Task: estimate the DFT (PBEsol) result for Ruddlesden-Popper Ca3Hf2O7 ((001) film at 0% biaxial strain, space group Cmc21, the ideal Ruddlesden-Popper cell's axes a ≤ b) (remark: the same calculation in r2SCAN+rVV10 missed its lab check; r2SCAN+rVV10 missed a lab check of how strain shifts anatase's soft mode).
Answer: wavenumber of the soft transverse optical phonon polarised along a 251 cm^-1, wavenumber of the soft transverse optical phonon polarised along b 251 cm^-1, soft-mode frequency along the c axis 76 cm^-1, fraction of the a-axis ionic permittivity due to the soft mode 0.14, soft-mode dielectric strength normalised to the sum over all polar phonons (E ∥ b) 0.14 and soft-mode fraction of the ionic dielectric constant along c 0.12

Task: estimate the r2SCAN+rVV10 result for a rutile TiO2 supercell (12 formula units) containing 1 oxygen vacancy and 2 Gd substituting for Ti (lowest-energy arrangement identified, zero stress, space group P1, ideal rutile cell setting with a ≤ b) (remark: this method missed its lab check; the rutile cell is partly reconstructed; the rutile cell can't hold a distortion that may lower it; the cell is polar, so this may be a frozen ferroelectric's response; undoped rutile TiO2 comes out much too soft).
Answer: wavenumber of the soft transverse optical phonon polarised along a 248 cm^-1, wavenumber of the soft transverse optical phonon polarised along b 49 cm^-1, soft-mode frequency along the c axis 49 cm^-1, fraction of the a-axis ionic permittivity due to the soft mode 0.11, soft-mode dielectric strength normalised to the sum over all polar phonons (E ∥ b) 0.17 and soft-mode fraction of the ionic dielectric constant along c 0.15

Task: estimate the DFT-LDA result for anatase-structured TiO2 ((001)-oriented film under -0.5% biaxial strain, space group I41/amd, axes of the ideal anatase cell with a ≤ b) (remark: the same calculation in r2SCAN+rVV10 missed its lab check; r2SCAN+rVV10 missed a lab check of how strain shifts anatase's soft mode).
Answer: wavenumber of the soft transverse optical phonon polarised along a 247 cm^-1, wavenumber of the soft transverse optical phonon polarised along b 247 cm^-1, soft-mode frequency along the c axis 344 cm^-1, fraction of the a-axis ionic permittivity due to the soft mode 0.71, soft-mode dielectric strength normalised to the sum over all polar phonons (E ∥ b) 0.71 and soft-mode fraction of the ionic dielectric constant along c 1

Q: What does DFT-LDA give for perovskite SrTiO3 with 2 Ba for Sr in 8 formula units (one quasi-random cell, stress-free, space group Cm, pseudocubic axes a ≤ b ≤ c) (remark: the same calculation in r2SCAN+rVV10 missed its lab check; the cell is polar, so this may be a frozen ferroelectric's response; its symmetry isn't settled; omits the quantum motion that keeps real SrTiO3 non-polar)?
A: The wavenumber of the soft transverse optical phonon polarised along a is 60 cm^-1, the wavenumber of the soft transverse optical phonon polarised along b is 69 cm^-1, the soft-mode frequency along the c axis is 69 cm^-1, the fraction of the a-axis ionic permittivity due to the soft mode is 0.92, the soft-mode dielectric strength normalised to the sum over all polar phonons (E ∥ b) is 0.56 and the soft-mode fraction of the ionic dielectric constant along c is 0.56.

Q: What does r2SCAN+rVV10 give for a rutile TiO2 supercell (8 formula units) containing 1 oxygen vacancy and 2 Gd substituting for Ti (lowest-energy arrangement identified, zero stress, space group C2, ideal rutile cell setting with a ≤ b) (remark: this method missed its lab check; undoped rutile TiO2 comes out much too soft)?
A: The wavenumber of the soft transverse optical phonon polarised along a is 249 cm^-1, the wavenumber of the soft transverse optical phonon polarised along b is 249 cm^-1, the soft-mode frequency along the c axis is 93 cm^-1, the fraction of the a-axis ionic permittivity due to the soft mode is 0.22, the soft-mode dielectric strength normalised to the sum over all polar phonons (E ∥ b) is 0.22 and the soft-mode fraction of the ionic dielectric constant along c is 0.26.

Task: estimate the DFT-LDA result for the Ruddlesden-Popper phase Sr3Ti2O7 with 4 Ca substituted for Sr in a cell of 2 formula units (lowest arrangement found, stress-free, space group Cmc21, the ideal Ruddlesden-Popper cell's axes a ≤ b) (remark: the same calculation in r2SCAN+rVV10 missed its lab check; the cell is polar, so this may be a frozen ferroelectric's response).
Answer: wavenumber of the soft transverse optical phonon polarised along a 126 cm^-1, wavenumber of the soft transverse optical phonon polarised along b 126 cm^-1, soft-mode frequency along the c axis 209 cm^-1, fraction of the a-axis ionic permittivity due to the soft mode 0.26, soft-mode dielectric strength normalised to the sum over all polar phonons (E ∥ b) 0.26 and soft-mode fraction of the ionic dielectric constant along c 0.28

Task: estimate the DFT-LDA result for rutile TiO2 with 1 Al for Ti and 1 interstitial H in 8 formula units (lowest arrangement found, stress-free, space group P1, the ideal rutile cell's axes a ≤ b) (remark: the same calculation in r2SCAN+rVV10 missed its lab check; undoped rutile TiO2 comes out much too soft).
Answer: wavenumber of the soft transverse optical phonon polarised along a 47 cm^-1, wavenumber of the soft transverse optical phonon polarised along b 47 cm^-1, soft-mode frequency along the c axis 110 cm^-1, fraction of the a-axis ionic permittivity due to the soft mode 0.32, soft-mode dielectric strength normalised to the sum over all polar phonons (E ∥ b) 0.36 and soft-mode fraction of the ionic dielectric constant along c 0.21

Task: estimate the DFT (PBEsol) result for TiO2:Al,Sb (rutile, 4 Al_Ti + 4 Sb_Ti in 8 f.u.) (most stable configuration found, fully relaxed, P-421m symmetry, ideal rutile axes, a ≤ b) (remark: the same calculation in r2SCAN+rVV10 missed its lab check; undoped rutile TiO2 comes out much too soft).
Answer: wavenumber of the soft transverse optical phonon polarised along a 239 cm^-1, wavenumber of the soft transverse optical phonon polarised along b 239 cm^-1, soft-mode frequency along the c axis 507 cm^-1, fraction of the a-axis ionic permittivity due to the soft mode 0.13, soft-mode dielectric strength normalised to the sum over all polar phonons (E ∥ b) 0.13 and soft-mode fraction of the ionic dielectric constant along c 0.89

Task: estimate the DFT-LDA result for a (001)-oriented rock-salt SrO/BaO superlattice (1 cation planes alternating with 1, at zero stress, P4mm space group, pseudo-cubic axes ordered a ≤ b) (remark: the same calculation in r2SCAN+rVV10 missed its lab check; functionals disagree on whether it's polar; the cell is polar, so this may be a frozen ferroelectric's response).
Answer: wavenumber of the soft transverse optical phonon polarised along a 93 cm^-1, wavenumber of the soft transverse optical phonon polarised along b 93 cm^-1, soft-mode frequency along the c axis 189 cm^-1, fraction of the a-axis ionic permittivity due to the soft mode 0.24, soft-mode dielectric strength normalised to the sum over all polar phonons (E ∥ b) 0.24 and soft-mode fraction of the ionic dielectric constant along c 0.82

Q: What does DFT (PBEsol) give for TiO2:Al,Ta (rutile, 1 Al_Ti + 1 Ta_Ti in 8 f.u.) (lowest-energy arrangement considered, -2% biaxial epitaxial strain, (001) film, space group Cm, No. 8, ideal rutile axes ordered a ≤ b) (remark: the same calculation in r2SCAN+rVV10 missed its lab check; the cell is polar, so this may be a frozen ferroelectric's response; r2SCAN+rVV10 missed a lab check of how strain shifts anatase's soft mode; undoped rutile TiO2 comes out much too soft)?
A: The wavenumber of the soft transverse optical phonon polarised along a is 98 cm^-1, the wavenumber of the soft transverse optical phonon polarised along b is 98 cm^-1, the soft-mode frequency along the c axis is 134 cm^-1, the fraction of the a-axis ionic permittivity due to the soft mode is 0.10, the soft-mode dielectric strength normalised to the sum over all polar phonons (E ∥ b) is 0.10 and the soft-mode fraction of the ionic dielectric constant along c is 0.13.

Task: estimate the DFT-LDA result for anatase TiO2 co-doped with 1 Mg substituting for Ti and 2 interstitial H per 16 formula units (space group P1, fully optimized lattice, most stable atomic arrangement found, axes referred to ideal anatase with a ≤ b) (remark: the same calculation in r2SCAN+rVV10 missed its lab check).
Answer: wavenumber of the soft transverse optical phonon polarised along a 257 cm^-1, wavenumber of the soft transverse optical phonon polarised along b 256 cm^-1, soft-mode frequency along the c axis 339 cm^-1, fraction of the a-axis ionic permittivity due to the soft mode 0.25, soft-mode dielectric strength normalised to the sum over all polar phonons (E ∥ b) 0.21 and soft-mode fraction of the ionic dielectric constant along c 0.64

Task: estimate the DFT-LDA result for perovskite SrTiO3:Ba (3 Ba_Sr per 4 f.u.) (lowest arrangement found, (111) film at +2% biaxial strain, space group Pm, pseudocubic axes a ≤ b ≤ c) (remark: the same calculation in r2SCAN+rVV10 missed its lab check; for one orientation of the dopants; the cell is polar, so this may be a frozen ferroelectric's response; r2SCAN+rVV10 missed a lab check of how strain shifts anatase's soft mode; omits the quantum motion that keeps real SrTiO3 non-polar).
Answer: wavenumber of the soft transverse optical phonon polarised along a 155 cm^-1, wavenumber of the soft transverse optical phonon polarised along b 81 cm^-1, soft-mode frequency along the c axis 81 cm^-1, fraction of the a-axis ionic permittivity due to the soft mode 0.15, soft-mode dielectric strength normalised to the sum over all polar phonons (E ∥ b) 0.12 and soft-mode fraction of the ionic dielectric constant along c 0.12

Task: estimate the DFT-LDA result for a TiO2/GeO2 superlattice (rutile phase, (100) stacking) (1/3 cation-layer period, stress-free, P2/m symmetry, axes of the parent rutile cell) (remark: the same calculation in r2SCAN+rVV10 missed its lab check; undoped rutile TiO2 comes out much too soft).
Answer: wavenumber of the soft transverse optical phonon polarised along a 283 cm^-1, wavenumber of the soft transverse optical phonon polarised along b 260 cm^-1, soft-mode frequency along the c axis 112 cm^-1, fraction of the a-axis ionic permittivity due to the soft mode 0.50, soft-mode dielectric strength normalised to the sum over all polar phonons (E ∥ b) 0.27 and soft-mode fraction of the ionic dielectric constant along c 0.63

Q: What does DFT-LDA give for Ruddlesden-Popper Ca2TiO4 ((001) film at 0% biaxial strain, space group Pbca, the ideal Ruddlesden-Popper cell's axes a ≤ b) (remark: the same calculation in r2SCAN+rVV10 missed its lab check; r2SCAN+rVV10 missed a lab check of how strain shifts anatase's soft mode)?
A: The wavenumber of the soft transverse optical phonon polarised along a is 125 cm^-1, the wavenumber of the soft transverse optical phonon polarised along b is 125 cm^-1, the soft-mode frequency along the c axis is 272 cm^-1, the fraction of the a-axis ionic permittivity due to the soft mode is 0.25, the soft-mode dielectric strength normalised to the sum over all polar phonons (E ∥ b) is 0.25 and the soft-mode fraction of the ionic dielectric constant along c is 0.13.

Q: What does DFT (PBEsol) give for TiO2:Mg,Ta (rutile, 4 Mg_Ti + 8 Ta_Ti in 12 f.u.) (most stable configuration found, fully relaxed, P42/mnm symmetry, ideal rutile axes, a ≤ b) (remark: the same calculation in r2SCAN+rVV10 missed its lab check; undoped rutile TiO2 comes out much too soft)?
A: The wavenumber of the soft transverse optical phonon polarised along a is 213 cm^-1, the wavenumber of the soft transverse optical phonon polarised along b is 213 cm^-1, the soft-mode frequency along the c axis is 284 cm^-1, the fraction of the a-axis ionic permittivity due to the soft mode is 0.74, the soft-mode dielectric strength normalised to the sum over all polar phonons (E ∥ b) is 0.74 and the soft-mode fraction of the ionic dielectric constant along c is 0.93.

Q: What does DFT (PBEsol) give for Sr3Ti2O7:K,Ta (RP structure, 1 K_Sr and 1 Ta_Ti per 2 f.u.) (lowest arrangement found, stress-free, space group Amm2, the ideal Ruddlesden-Popper cell's axes a ≤ b) (remark: the same calculation in r2SCAN+rVV10 missed its lab check; the cell is polar, so this may be a frozen ferroelectric's response; its symmetry isn't settled)?
A: The wavenumber of the soft transverse optical phonon polarised along a is 47 cm^-1, the wavenumber of the soft transverse optical phonon polarised along b is 47 cm^-1, the soft-mode frequency along the c axis is 138 cm^-1, the fraction of the a-axis ionic permittivity due to the soft mode is 0.10, the soft-mode dielectric strength normalised to the sum over all polar phonons (E ∥ b) is 0.10 and the soft-mode fraction of the ionic dielectric constant along c is 0.10.